Relaxed structures from a DFT study of an N vacancy near the interface of SiO2 on the polar faces of GaN

They can include metastable forms and reference structures, such as a clean host or a free molecule. Learned potentials proposed many of the starting structures, and made any amorphous part.

A periodic cell (Ga79H6N74O73Si33, charge -1), relaxed in r2SCAN:
265
Lattice="11.4786 0 0 -0.4415 11.4701 0 0.483 -0.349 25.1699" pbc="T T T"
N 2.333 8.861 0.44
N 8.501 7.208 0.471
N 4.616 11.127 0.603
N 9.401 4.201 0.699
N 3.26 5.755 0.733
N 0.147 6.493 0.72
N 5.449 8.039 0.667
N 6.261 4.913 0.756
N 10.737 9.585 0.808
N 7.748 10.417 0.797
N 1.916 0.479 0.854
N 10.34 1.217 0.896
N 7.207 1.957 0.902
N 1.038 3.489 0.857
N 4.136 2.733 0.989
Ga 10.283 7.754 1.246
Ga 4.112 9.356 1.244
Ga 8.032 5.455 1.27
Ga 1.907 7.075 1.283
Ga 7.258 8.589 1.25
Ga 1.058 10.102 1.325
Ga 6.773 0.14 1.392
Ga 3.747 0.89 1.384
Ga 8.993 2.449 1.441
Ga 11.142 4.754 1.373
Ga 5.03 6.256 1.412
Ga 0.589 1.722 1.508
Ga 2.792 4.015 1.457
Ga 9.48 10.912 1.477
Ga 5.898 3.224 1.556
N 7.332 8.584 3.146
N 10.298 7.781 3.226
N 4.139 9.3 3.234
N 6.756 0.137 3.345
N 11.152 4.726 3.326
N 8.061 5.505 3.254
N 1.916 7.046 3.254
N 1.053 10.072 3.279
N 3.707 0.882 3.36
N 0.605 1.688 3.424
N 8.956 2.445 3.39
N 2.788 3.991 3.384
N 5.017 6.336 3.354
N 9.46 10.872 3.394
N 5.875 3.231 3.468
Ga 0.139 6.525 3.911
Ga 8.546 7.273 3.896
Ga 2.386 8.81 3.941
Ga 10.765 9.548 3.939
Ga 7.673 10.343 3.935
Ga 1.928 0.376 3.976
Ga 10.304 1.186 4.027
Ga 7.186 1.917 4.023
Ga 4.094 2.68 4.026
Ga 1.014 3.486 4.009
Ga 9.37 4.251 3.969
Ga 6.303 5.054 4.029
Ga 3.248 5.793 3.973
Ga 5.615 8.14 4.014
Ga 4.562 11.039 4.006
N 1.885 0.365 5.928
N 0.966 3.447 5.937
N 9.32 4.242 5.918
N 3.161 5.715 5.905
N 0.085 6.505 5.881
N 8.501 7.269 5.858
N 2.299 8.795 5.891
N 10.733 9.554 5.891
N 7.646 10.364 5.889
N 10.272 1.166 5.971
N 7.125 1.928 5.957
N 4.06 2.648 5.974
N 6.203 5.111 5.977
N 4.531 10.933 5.971
Ga 7.046 8.531 6.284
Ga 8.905 2.443 6.536
Ga 11.107 4.717 6.529
Ga 1.861 7.008 6.509
Ga 10.236 7.791 6.526
Ga 9.4 10.813 6.536
Ga 6.72 0.103 6.557
Ga 3.661 0.814 6.567
Ga 0.58 1.657 6.569
Ga 5.816 3.266 6.568
Ga 2.725 3.96 6.569
Ga 7.995 5.53 6.585
Ga 1.004 10.061 6.572
Ga 4.816 6.459 6.688
Ga 4.112 9.013 6.667
N 1.889 7.016 8.447
N 7.114 8.523 8.411
N 6.727 0.12 8.519
N 3.613 0.879 8.52
N 0.572 1.64 8.529
N 8.889 2.434 8.465
N 5.812 3.206 8.517
N 2.679 3.982 8.516
N 11.104 4.691 8.477
N 10.22 7.781 8.484
N 9.397 10.787 8.488
N 7.993 5.486 8.553
N 0.98 10.067 8.556
N 4.938 6.215 8.652
N 4.075 9.301 8.667
Ga 10.229 1.148 9.008
Ga 0.115 6.5 8.995
Ga 7.133 1.922 9.123
Ga 4.017 2.705 9.072
Ga 9.332 4.205 9.122
Ga 8.441 7.282 9.139
Ga 7.619 10.286 9.104
Ga 4.514 11.112 9.135
Ga 1.876 0.369 9.226
Ga 0.937 3.432 9.187
Ga 3.159 5.738 9.226
Ga 5.427 7.993 9.216
Ga 2.28 8.764 9.173
Ga 10.708 9.525 9.194
Ga 6.232 4.952 9.263
N 10.19 1.16 10.888
N 0.185 6.5 10.862
N 3.951 2.737 10.963
N 7.093 1.93 11.077
N 9.316 4.186 11.066
N 8.461 7.252 11.146
N 2.318 8.767 11.124
N 7.694 10.329 11.075
N 4.501 11.135 11.133
N 0.857 3.403 11.215
N 3.17 5.735 11.156
N 10.752 9.469 11.247
N 1.89 0.382 11.287
N 6.185 4.923 11.283
N 5.455 8.024 11.253
Ga 4.088 9.313 11.444
Ga 11.066 4.82 11.593
Ga 10.3 7.579 11.633
Ga 9.488 10.88 11.648
Ga 6.77 0.129 11.681
Ga 3.708 1.02 11.736
Ga 0.392 1.546 11.704
Ga 8.884 2.396 11.66
Ga 5.69 3.091 11.734
Ga 2.672 3.962 11.818
Ga 7.983 5.434 11.767
Ga 1.838 6.976 11.821
Ga 7.235 8.597 11.882
Ga 1.054 10.016 11.929
Ga 4.881 6.242 11.966
O 10.601 6.022 13.045
O 10.944 0.318 13.176
O 4.868 2.04 13.222
H 2.655 3.862 13.342
H 1.601 6.922 13.328
O 6.679 -0.137 13.44
O 8.938 2 13.435
O 8.156 5.304 13.565
O 7.415 8.946 13.675
O 1.444 9.79 13.682
O 4.79 6.356 13.801
Si 9.821 0.928 14.246
Si 9.583 5.574 14.235
Si 7.084 10.364 14.396
Si 4.957 2.426 14.815
O 8.507 11.122 14.765
O 6.053 3.643 14.874
O 3.157 8.084 14.9
Si 2.386 9.506 14.939
O 10.122 4.254 14.976
O 3.553 10.649 14.951
Si 3.921 6.675 15.12
O 2.803 5.493 15.337
O 9.615 6.833 15.259
O 3.512 2.915 15.354
O 10.583 1.681 15.463
O 0.974 3.507 15.689
O 6.107 10.242 15.703
O 5.438 1.205 15.752
Si 10.885 3.206 15.932
Si 2.487 4.024 15.935
O 7.359 5.86 16.03
Si 4.744 11.083 15.97
Si 6.772 4.328 16.155
O 1.557 9.583 16.314
Si 8.518 6.959 16.423
O 4.773 6.798 16.54
O 8.196 8.539 16.646
O 7.902 3.312 16.698
O 10.514 9.889 16.847
O 5.622 4.453 17.298
O 10.348 3.35 17.474
O 2.623 4.104 17.523
Si 0.505 9.605 17.508
Si 9.031 9.669 17.474
O 4.235 10.802 17.481
O 8.118 10.992 17.669
O 9.117 6.481 17.85
Si 5.266 5.945 17.85
Si 8.815 3.216 18.042
O 0.53 8.175 18.291
O 0.92 10.804 18.536
O 6.6 6.446 18.677
O 8.561 1.835 18.824
Si 2.749 4.865 18.922
O 4.064 5.821 18.919
Si 4.877 -0.175 19.011
Si 8.01 0.327 18.982
Si 8.135 5.988 19.047
O 9.384 9.214 18.997
O 6.421 0.274 19.134
O 8.354 4.379 19.084
O 1.46 5.805 19.194
O 3.995 1.166 19.267
Si 1 7.308 19.581
O 2.907 3.661 19.968
O 4.027 10.055 19.998
Si 1.204 -0.135 20.069
O 2.282 8.048 20.227
O 1.662 1.402 20.297
Si 3.142 2.103 20.293
Si 9.438 10.12 20.35
O 8.152 11.091 20.326
O 8.602 6.647 20.434
O 10.699 11.121 20.476
O 11.239 7.149 20.629
Si 2.88 9.375 20.941
O 1.681 10.455 21.058
Si 9.778 7.378 21.278
O 9.489 8.964 21.461
O 3.991 2.197 21.659
O 5.349 0.038 22.34
O 3.269 8.922 22.454
Si 4.858 1.487 22.809
O 9.677 6.757 22.788
O 5.758 8.966 23.384
O 4.945 4.478 23.508
O 11.081 4.618 23.535
O 1.155 7.657 23.507
O 6.081 2.247 23.561
O 9.819 2.251 23.598
O 8.384 4.421 23.632
O 2.359 5.045 23.577
O 7.001 6.579 23.63
O 7.808 -0.236 23.738
O 1.156 1.193 23.724
O 4.3 6.918 23.797
Si 2.33 8.704 23.786
O 8.364 8.651 23.821
Ga 5.622 10.702 23.783
O 9.94 10.682 23.778
Ga 0.796 5.907 23.94
Si 8.559 7.059 23.919
O 1.702 10.214 23.869
O 3.724 1.072 23.957
Si 9.817 3.785 24.047
Ga 6.625 4.015 23.984
Ga 10.889 0.915 24.099
Si 3.809 5.39 24.109
Si 5.761 7.569 24.077
Si 8.474 10.201 24.204
Si 2.349 0.293 24.267
H 7.648 1.584 25.046
H 1.536 3.09 25.004
H 11.173 9.352 24.961
H 4.695 2.399 25.144

A periodic cell (Ga79H6N74O73Si33, charge -2, net moment 1 μB), relaxed in r2SCAN:
265
Lattice="11.4786 0 0 -0.4415 11.4701 0 0.483 -0.349 25.1699" pbc="T T T"
N 2.24 8.882 0.375
N 8.425 7.238 0.513
N 4.574 11.181 0.541
N 9.358 4.213 0.697
N 6.22 4.929 0.75
N 3.207 5.782 0.716
N 0.086 6.516 0.709
N 5.376 8.063 0.657
N 1.859 0.497 0.822
N 10.667 9.596 0.821
N 7.688 10.38 0.828
N 10.287 1.213 0.911
N 7.173 1.963 0.889
N 0.994 3.506 0.856
N 4.083 2.773 0.952
Ga 4.011 9.415 1.133
Ga 3.692 0.929 1.332
Ga 7.991 5.464 1.284
Ga 1.853 7.097 1.263
Ga 10.219 7.767 1.27
Ga 0.989 10.126 1.309
Ga 6.73 0.146 1.379
Ga 8.952 2.462 1.448
Ga 11.1 4.772 1.372
Ga 4.979 6.272 1.403
Ga 7.143 8.578 1.358
Ga 0.54 1.737 1.507
Ga 5.855 3.227 1.531
Ga 2.747 4.049 1.459
Ga 9.411 10.913 1.516
N 3.96 9.437 3.057
N 1.877 7.069 3.232
N 10.219 7.791 3.244
N 6.729 0.139 3.326
N 3.641 0.952 3.3
N 11.132 4.744 3.319
N 8.047 5.509 3.256
N 4.987 6.341 3.338
N 7.116 8.541 3.3
N 0.957 10.11 3.256
N 0.555 1.708 3.42
N 8.932 2.454 3.389
N 5.853 3.224 3.435
N 2.759 4.034 3.384
N 9.361 10.856 3.43
Ga 0.107 6.544 3.915
Ga 2.3 8.856 3.886
Ga 4.5 11.121 3.915
Ga 1.889 0.403 3.957
Ga 10.261 1.176 4.038
Ga 7.169 1.914 4.016
Ga 4.069 2.717 4.011
Ga 0.995 3.504 4.01
Ga 9.363 4.254 3.977
Ga 6.296 5.041 4.001
Ga 3.238 5.831 3.989
Ga 8.465 7.28 3.955
Ga 5.239 8.225 4.02
Ga 10.701 9.557 3.955
Ga 7.575 10.295 4.013
N 2.311 8.836 5.837
N 1.889 0.385 5.9
N 7.186 1.874 5.943
N 1.037 3.471 5.935
N 9.407 4.208 5.919
N 6.356 4.944 5.93
N 3.361 5.83 5.928
N 0.167 6.509 5.877
N 8.56 7.225 5.899
N 10.735 9.546 5.897
N 4.53 11.13 5.869
N 10.276 1.123 5.975
N 4.085 2.7 5.952
N 7.568 10.184 5.958
Ga 4.198 9.232 6.284
Ga 8.944 2.422 6.547
Ga 11.176 4.725 6.54
Ga 1.962 7.045 6.503
Ga 10.294 7.772 6.542
Ga 6.747 0.072 6.561
Ga 3.649 0.89 6.551
Ga 0.596 1.668 6.561
Ga 5.874 3.189 6.563
Ga 2.81 4.043 6.564
Ga 8.092 5.471 6.603
Ga 1.015 10.078 6.562
Ga 9.364 10.756 6.554
Ga 5.229 6.387 6.676
Ga 7.075 8.3 6.669
N 1.959 7.016 8.425
N 4.191 9.246 8.37
N 6.789 0.1 8.51
N 3.664 0.865 8.494
N 0.619 1.646 8.515
N 8.939 2.424 8.472
N 5.869 3.194 8.509
N 2.744 3.983 8.5
N 11.164 4.693 8.481
N 10.29 7.766 8.496
N 1.044 10.062 8.526
N 9.455 10.781 8.497
N 8.062 5.474 8.574
N 5.015 6.22 8.628
N 7.243 8.525 8.626
Ga 10.285 1.139 9.015
Ga 0.198 6.503 9.003
Ga 7.177 1.901 9.131
Ga 4.074 2.691 9.061
Ga 9.398 4.188 9.143
Ga 2.425 8.779 9.101
Ga 4.564 11.031 9.084
Ga 1.927 0.36 9.199
Ga 1.003 3.435 9.177
Ga 3.241 5.744 9.193
Ga 8.543 7.248 9.235
Ga 10.782 9.514 9.198
Ga 7.696 10.307 9.178
Ga 6.292 4.944 9.28
Ga 5.467 8.013 9.254
N 10.257 1.149 10.898
N 4.008 2.723 10.949
N 0.248 6.485 10.873
N 2.425 8.772 11.026
N 4.568 11.097 11.04
N 7.155 1.922 11.078
N 9.386 4.17 11.084
N 3.244 5.723 11.122
N 7.769 10.341 11.129
N 0.928 3.396 11.201
N 8.55 7.229 11.219
N 5.511 8.016 11.227
N 10.821 9.461 11.235
N 1.943 0.366 11.256
N 6.246 4.911 11.293
Ga 3.781 0.969 11.644
Ga 11.138 4.809 11.607
Ga 6.792 0.112 11.665
Ga 0.467 1.54 11.674
Ga 8.941 2.376 11.67
Ga 5.745 3.076 11.736
Ga 10.387 7.579 11.658
Ga 9.561 10.868 11.685
Ga 2.744 3.963 11.798
Ga 8.046 5.411 11.794
Ga 1.937 7.009 11.756
Ga 7.269 8.585 11.877
Ga 4.144 9.315 11.869
Ga 1.159 9.973 11.868
Ga 4.941 6.266 11.951
O 10.699 5.971 13.092
O 10.954 0.278 13.207
O 4.929 2.052 13.216
H 2.714 3.878 13.324
H 1.716 6.96 13.268
O 6.699 -0.105 13.437
O 8.989 2.007 13.452
O 8.226 5.266 13.59
O 7.428 8.953 13.676
O 1.441 9.733 13.653
O 4.799 6.353 13.799
Si 9.837 0.907 14.264
Si 9.649 5.548 14.259
Si 7.077 10.368 14.385
Si 4.993 2.415 14.806
O 8.491 11.128 14.8
O 6.09 3.629 14.903
Si 2.377 9.484 14.923
O 3.156 8.068 14.99
O 3.503 10.664 15.001
O 10.153 4.244 15.052
Si 3.934 6.66 15.121
O 3.545 2.905 15.344
O 2.813 5.476 15.331
O 9.644 6.821 15.276
O 10.602 1.65 15.491
O 1.005 3.462 15.713
O 6.084 10.223 15.683
O 5.448 1.192 15.756
Si 2.516 4.005 15.925
Si 10.917 3.167 15.967
Si 4.733 11.073 15.971
O 7.389 5.828 16.054
Si 6.807 4.298 16.186
O 1.494 9.565 16.278
Si 8.539 6.937 16.432
O 4.799 6.747 16.544
O 7.936 3.281 16.732
O 8.179 8.509 16.655
O 10.467 9.899 16.869
O 5.662 4.418 17.339
O 10.386 3.299 17.518
O 2.663 4.098 17.515
Si 0.473 9.611 17.489
Si 8.987 9.654 17.485
O 4.26 10.798 17.5
O 8.059 10.966 17.699
Si 5.289 5.914 17.863
O 9.136 6.472 17.869
Si 8.848 3.186 18.074
O 0.495 8.198 18.311
O 0.906 10.822 18.502
O 6.618 6.422 18.7
O 8.578 1.81 18.865
Si 2.752 4.871 18.907
O 4.082 5.806 18.932
Si 4.863 -0.163 19.023
Si 7.987 0.315 19.017
O 9.334 9.186 19.007
O 8.393 4.363 19.107
Si 8.157 5.971 19.063
O 6.398 0.309 19.186
O 1.462 5.82 19.152
O 3.96 1.169 19.257
Si 0.986 7.308 19.577
Si 1.174 -0.129 20.034
O 2.861 3.67 19.964
O 4.005 10.066 20.01
O 2.271 8.044 20.221
O 1.627 1.405 20.282
Si 3.106 2.111 20.278
Si 9.418 10.098 20.351
O 8.122 11.058 20.356
O 10.666 11.12 20.432
O 8.612 6.629 20.459
O 11.24 7.115 20.645
Si 2.847 9.382 20.932
O 1.638 10.452 21.026
Si 9.785 7.362 21.307
O 9.519 8.954 21.471
O 3.959 2.212 21.641
O 5.331 0.062 22.313
O 3.206 8.945 22.459
Si 4.819 1.5 22.794
O 9.655 6.764 22.83
O 5.718 8.983 23.369
O 6.039 2.26 23.55
O 4.887 4.472 23.512
O 11.043 4.605 23.53
O 1.059 7.677 23.461
O 9.76 2.248 23.61
O 8.341 4.425 23.625
O 2.307 5.088 23.561
O 6.965 6.587 23.635
O 1.089 1.23 23.715
O 7.79 -0.23 23.761
O 4.277 6.923 23.767
Si 2.222 8.733 23.759
O 8.317 8.659 23.801
O 1.594 10.243 23.826
Ga 5.598 10.728 23.757
O 9.901 10.674 23.813
O 3.665 1.071 23.918
Ga 0.73 5.928 23.929
Si 8.515 7.075 23.947
Si 9.771 3.787 24.049
Ga 6.579 4.033 23.981
Ga 10.832 0.915 24.117
Si 3.761 5.412 24.096
Si 5.725 7.587 24.066
Si 2.279 0.314 24.239
Si 8.434 10.188 24.235
H 7.63 1.586 25.033
H 1.494 3.105 25.002
H 11.079 9.369 24.976
H 4.638 2.465 25.108

A periodic cell (Ga79H6N74O73Si33, charge -3), relaxed in r2SCAN:
265
Lattice="11.4786 0 0 -0.4415 11.4701 0 0.483 -0.349 25.1699" pbc="T T T"
N 2.252 8.919 0.362
N 8.442 7.278 0.51
N 4.597 11.222 0.525
N 5.395 8.107 0.648
N 9.377 4.251 0.685
N 6.239 4.969 0.733
N 3.225 5.822 0.707
N 0.1 6.551 0.705
N 1.883 0.536 0.813
N 1.017 3.547 0.843
N 10.688 9.637 0.812
N 7.71 10.419 0.814
N 10.31 1.25 0.897
N 7.196 2.003 0.87
N 4.109 2.814 0.937
Ga 4.029 9.459 1.123
Ga 3.718 0.971 1.323
Ga 8.011 5.502 1.28
Ga 1.87 7.136 1.257
Ga 10.24 7.809 1.268
Ga 1.009 10.166 1.309
Ga 6.753 0.187 1.371
Ga 8.975 2.5 1.44
Ga 11.12 4.809 1.37
Ga 5.001 6.312 1.393
Ga 7.164 8.62 1.357
Ga 0.562 1.78 1.496
Ga 5.882 3.268 1.52
Ga 2.771 4.089 1.452
Ga 9.432 10.953 1.51
N 3.987 9.486 3.043
N 8.08 5.555 3.248
N 1.906 7.117 3.219
N 10.248 7.841 3.237
N 6.762 0.187 3.316
N 3.676 0.999 3.285
N 11.16 4.791 3.311
N 5.02 6.386 3.324
N 7.149 8.589 3.295
N 0.986 10.157 3.25
N 0.586 1.758 3.402
N 8.965 2.501 3.373
N 5.893 3.271 3.42
N 2.793 4.083 3.373
N 9.392 10.904 3.42
Ga 1.921 0.456 3.946
Ga 0.137 6.592 3.91
Ga 2.332 8.903 3.882
Ga 4.534 11.168 3.91
Ga 10.295 1.227 4.033
Ga 7.208 1.962 4.016
Ga 4.109 2.765 3.999
Ga 1.027 3.552 4.006
Ga 9.394 4.297 3.979
Ga 6.331 5.088 3.997
Ga 3.269 5.884 3.981
Ga 8.498 7.325 3.956
Ga 5.27 8.273 4.014
Ga 10.728 9.607 3.959
Ga 7.609 10.345 4.013
N 2.351 8.886 5.83
N 1.93 0.446 5.877
N 7.24 1.929 5.939
N 4.142 2.754 5.927
N 1.078 3.528 5.921
N 9.446 4.253 5.915
N 6.4 5.001 5.924
N 3.399 5.896 5.914
N 0.204 6.567 5.862
N 8.601 7.275 5.898
N 10.77 9.604 5.897
N 4.573 11.18 5.862
N 10.32 1.18 5.956
N 7.61 10.242 5.954
Ga 4.239 9.282 6.274
Ga 3.686 0.951 6.539
Ga 2.862 4.096 6.539
Ga 11.215 4.784 6.54
Ga 1.989 7.096 6.505
Ga 10.338 7.826 6.549
Ga 1.06 10.144 6.55
Ga 6.792 0.132 6.562
Ga 0.634 1.722 6.573
Ga 9.002 2.465 6.579
Ga 5.927 3.24 6.568
Ga 8.14 5.516 6.612
Ga 9.407 10.833 6.567
Ga 5.27 6.442 6.664
Ga 7.125 8.365 6.663
N 2.828 4.053 8.448
N 1.983 7.072 8.434
N 4.232 9.306 8.384
N 6.838 0.164 8.504
N 3.711 0.94 8.465
N 0.676 1.712 8.498
N 9.015 2.465 8.499
N 5.946 3.247 8.509
N 11.206 4.768 8.463
N 10.336 7.829 8.502
N 1.099 10.136 8.494
N 9.491 10.874 8.498
N 8.118 5.522 8.581
N 5.077 6.275 8.616
N 7.293 8.585 8.623
Ga 4.135 2.756 9.044
Ga 4.606 11.131 9.045
Ga 10.386 1.212 9.15
Ga 0.227 6.547 9.055
Ga 2.438 8.843 9.072
Ga 10.827 9.618 9.146
Ga 1.97 0.446 9.248
Ga 7.255 1.955 9.165
Ga 1.079 3.51 9.158
Ga 9.468 4.227 9.173
Ga 3.291 5.801 9.173
Ga 8.585 7.299 9.223
Ga 5.529 8.056 9.22
Ga 7.744 10.376 9.196
Ga 6.351 4.994 9.289
N 4.095 2.792 10.921
N 10.403 1.214 11.025
N 0.235 6.573 10.956
N 2.459 8.827 11.033
N 4.618 11.178 11.015
N 7.224 1.962 11.115
N 1.073 3.576 11.053
N 9.454 4.195 11.099
N 3.311 5.83 11.081
N 10.876 9.588 11.126
N 7.793 10.384 11.13
N 2.033 0.417 11.223
N 8.587 7.293 11.227
N 6.311 4.98 11.308
N 5.545 8.08 11.257
Ga 10.404 7.789 11.496
Ga 4.202 9.395 11.464
Ga 6.852 0.163 11.715
Ga 3.793 1.062 11.674
Ga 5.807 3.122 11.721
Ga 2.803 4.049 11.742
Ga 11.235 4.801 11.664
Ga 9.594 10.944 11.715
Ga 9.06 2.38 11.752
Ga 8.14 5.442 11.799
Ga 1.969 7.045 11.776
Ga 1.173 10.1 11.832
Ga 7.323 8.655 11.912
Ga 4.968 6.296 11.968
Ga 0.652 1.81 12.172
O 4.925 1.992 13.18
H 2.943 4.043 13.261
O 11.016 5.516 13.34
H 1.831 6.939 13.286
O 6.024 11.095 13.391
O 8.855 1.801 13.48
O 10.053 11.134 13.469
O 8.354 5.235 13.57
O 1.4 9.584 13.574
O 7.405 8.885 13.733
O 4.755 6.368 13.814
Si 9.77 5.34 14.321
Si 9.622 0.683 14.369
Si 6.89 10.246 14.454
Si 4.927 2.335 14.778
O 6.055 3.52 14.912
Si 2.249 9.397 14.906
O 3.092 8.018 15.049
O 3.332 10.617 14.963
Si 3.866 6.595 15.139
O 8.08 11.167 15.087
O 3.471 2.832 15.286
O 9.941 4.038 15.253
O 2.748 5.398 15.331
O 9.712 6.652 15.316
O 10.508 1.445 15.524
O 5.349 1.084 15.715
O 5.824 10.015 15.683
O 0.907 3.357 15.774
Si 2.427 3.91 15.897
Si 10.831 2.951 16.019
Si 4.559 10.984 15.952
O 7.39 5.674 16.057
Si 6.778 4.16 16.209
O 1.332 9.492 16.232
Si 8.554 6.778 16.418
O 4.742 6.644 16.563
O 8.139 8.347 16.629
O 7.842 3.104 16.806
O 10.339 9.857 16.898
O 5.612 4.309 17.338
O 2.654 3.989 17.486
Si 8.861 9.529 17.481
Si 0.357 9.573 17.477
O 4.07 10.761 17.485
O 10.328 3.039 17.599
O 7.88 10.791 17.747
Si 5.243 5.799 17.869
O 9.107 6.342 17.886
Si 8.782 3.013 18.127
O 0.419 8.176 18.33
O 0.826 10.794 18.467
O 6.579 6.29 18.713
O 8.464 1.655 18.939
Si 2.68 4.781 18.867
O 4.036 5.678 18.946
Si 4.714 -0.205 19
O 1.4 5.762 19.042
O 9.221 9.052 19.002
Si 7.847 0.171 19.052
O 8.358 4.231 19.137
Si 8.122 5.84 19.071
O 6.257 0.207 19.194
O 3.851 1.152 19.231
Si 0.932 7.228 19.539
Si 1.055 -0.221 20.016
O 2.681 3.598 19.956
O 3.838 10.047 20
O 2.238 7.913 20.207
Si 3.006 2.057 20.284
Si 9.316 9.993 20.323
O 10.523 11.073 20.344
O 1.566 1.279 20.36
O 7.977 10.892 20.385
O 8.582 6.513 20.469
O 11.21 7.002 20.629
Si 2.725 9.29 20.908
O 1.429 10.257 20.991
Si 9.758 7.274 21.287
O 9.512 8.869 21.448
O 3.922 2.206 21.607
O 5.324 0.083 22.298
O 3.159 8.915 22.428
Si 4.815 1.527 22.761
O 9.647 6.742 22.836
O 5.718 9.02 23.355
O 6.045 2.296 23.493
O 4.888 4.498 23.506
O 11.063 4.622 23.521
O 1.019 7.726 23.485
O 9.777 2.275 23.601
O 8.35 4.435 23.611
O 2.316 5.146 23.551
O 6.978 6.622 23.633
O 7.807 -0.2 23.742
O 1.108 1.268 23.707
Ga 5.614 10.768 23.742
O 4.298 6.956 23.759
O 8.337 8.691 23.787
Si 2.208 8.762 23.757
O 1.628 10.29 23.806
O 9.919 10.705 23.791
O 3.681 1.12 23.911
Ga 0.729 5.963 23.928
Si 8.526 7.109 23.948
Si 9.784 3.813 24.039
Ga 6.587 4.059 23.965
Ga 10.851 0.944 24.107
Si 3.772 5.451 24.09
Si 5.74 7.626 24.059
Si 2.3 0.357 24.235
Si 8.453 10.222 24.222
H 7.66 1.623 25.015
H 1.515 3.151 24.99
H 11.101 9.405 24.967
H 4.657 2.505 25.092
